Computed values

C12H38CuO14S8 (space group P-1); r2SCAN+rVV10; Cu 3d orbital occupancy per atom 9.2; centre of gravity of the occupied Cu 3d states with respect to the top of the valence band -2.10 eV; H 1s orbital occupancy per atom 0.6; centre of gravity of the occupied H 1s states with respect to the top of the valence band -6.13 eV; C 2p orbital occupancy per atom 3.4; centre of gravity of the occupied C 2p states with respect to the top of the valence band -5.83 eV
SrLaSi2 (space group Cmcm, no. 63); r²SCAN; logarithmic derivative of the magnetic moment with respect to volume 2.13; bulk modulus B 45.9 GPa
BaCaHgSb2 (space group Cmc21, no. 36); r2SCAN+rVV10; atomic volume 33 Å^3/atom
MgAgZn2 (space group P4mm); r²SCAN; Im ε_inter at ħω = 0.5 eV 50; Im ε_inter at ħω = 0.75 eV 73; Im ε_inter at ħω = 1 eV 42; Im ε_inter at ħω = 1.25 eV 43; Im ε_inter at ħω = 1.5 eV 47; Im ε_inter at ħω = 2 eV 31
Fe2ZnAl (space group Cmmm, no. 65); r²SCAN; shortest Al–Al distance 2.58 Å; shortest Fe–Fe distance 2.58 Å; shortest Zn–Zn distance 2.58 Å
Sr2InSn4 (space group P21/m); r²SCAN; modulus of rigidity 11.1 GPa; Young's modulus E 30.2 GPa; Poisson's ratio 0.36; volumetric mass density 5.87 g cm⁻³; bulk modulus B 35.0 GPa; universal anisotropy index A^U 1.8
BiTiS3 (space group Pnma, no. 62); r2SCAN+rVV10; modulus of rigidity 28.4 GPa; Young's modulus E 70.3 GPa; Poisson's ratio 0.24; volumetric mass density 5.49 g cm⁻³; bulk modulus B 44.2 GPa; universal anisotropy index A^U 0.65
Rb2CdThO4 (space group P2/m, no. 10); r2SCAN shifted to the HSE06 gap; direct absorption edge (α = 1 μm⁻¹) 4.08 eV; theoretical blueshift of the absorption onset from the bandgap 0.51 eV; direct absorption edge (α = 10 μm⁻¹) 5.17 eV; direct-transition absorption coefficient α(589 nm) 0.00 per μm; maximum theoretical PV efficiency for a 0.5-micrometer-thick absorber (direct absorption only) 0.0 %
TmIrSn (space group P-62m, no. 189); r²SCAN; Tm 5d orbital occupancy per atom 2.1; EF-referenced center of mass of the occupied Tm 5d partial DOS -2.74 eV; Ir 5d orbital occupancy per atom 8.2; EF-referenced center of mass of the occupied Ir 5d partial DOS -2.54 eV; Sn 5s orbital occupancy per atom 1.3; EF-referenced center of mass of the occupied Sn 5s partial DOS -8.04 eV
CrV5(PO4)6 (space group P1, no. 1); r2SCAN+U; effective density of states for holes at T = 300 K 1e+21 per cm³; separation of the two highest valence bands in the VBM spin channel 0.06 eV; energy separation between the spin-up and spin-down valence-band maxima 0.06 eV
MgGaAl14 (space group Amm2, no. 38); r²SCAN; PDOS(EF) of gallium 4s orbitals per eV per atom of Ga 0.10; PDOS(EF) of gallium 4p orbitals per eV per atom of Ga 0.26; PDOS(EF) of aluminum 3p orbitals per eV per atom of Al 0.25
HfFe2P2 (space group I4/mmm, no. 139); r²SCAN; electric field gradient (EFG) Vzz at phosphorus nuclei 3.95 ×10²¹ V/m²; phosphorus electric field gradient (EFG) asymmetry parameter 0.00
Sc4AsTeSe2 (space group P2/m, no. 10); r²SCAN; real dielectric function ε1(633 nm) 1.9; imaginary part of the dielectric constant at a wavelength of 633 nm 4.9
In2TeS2 (space group I41md, no. 109); r2SCAN+rVV10; modulus of rigidity 13.2 GPa; Young's modulus E 32.5 GPa; Poisson's ratio 0.23; volumetric mass density 4.52 g cm⁻³; bulk modulus B 20.3 GPa; universal anisotropy index A^U 0.18
K3La2CeO6 (space group C2/m, no. 12); r2SCAN+U; saturation magnetization 0.053 T
CaY2Zn2 (space group Cmcm, no. 63); r²SCAN; electric field gradient (EFG) Vzz at calcium nuclei 1.28 ×10²¹ V/m²; calcium electric field gradient (EFG) asymmetry parameter 0.23; Ca NQCC (absolute value) 1.26 MHz; highest NQR transition frequency for Ca 0.268 MHz
CsSr2NpO5 (space group Immm, no. 71); r²SCAN; net magnetic moment μ 0.0 Bohr magnetons per atom
Hf4ZrC5 (space group I4/m, no. 87); r²SCAN; volume-normalised absorption cross-section of a small spherical particle in water over 400–700 nm 16 μm²/μm³; volume-normalised absorption cross-section of a small spherical particle in water over 700–1350 nm 6.8 μm²/μm³
TiMnNiAl (space group F-43m, no. 216); r²SCAN; average QTAIM atomic volume of Ti 9.3 Å^3; average QTAIM atomic volume of Mn 16.2 Å^3; average QTAIM atomic volume of Ni 17.3 Å^3; average QTAIM atomic volume of Al 6.9 Å^3
Rh3Ir2Zn (space group P4/mmm, no. 123); r²SCAN; electronic density of states N(EF) with SO coupling 1.04 per eV per atom; cohesive energy including spin-orbit coupling 5.14 eV per atom
CaLaFeCrO6 (space group Pc); HSE06; max. abs. magnetic moment per Fe atom (within atomic spheres) 3.98 μ_B; max. abs. magnetic moment per Cr atom (within atomic spheres) 1.67 μ_B
Nb4GaC2 (space group Cmcm, no. 63); r²SCAN; average imaginary part of the interband relative permittivity (800–2500 nm) 36
η-carbide-type W3Co3N; r²SCAN; stiffness coefficient c11 494 GPa; stiffness coefficient c12 200 GPa; stiffness coefficient c44 108 GPa
Mg3ZrIr4 (space group P4/mmm); r²SCAN; atomic volume 15 Å^3/atom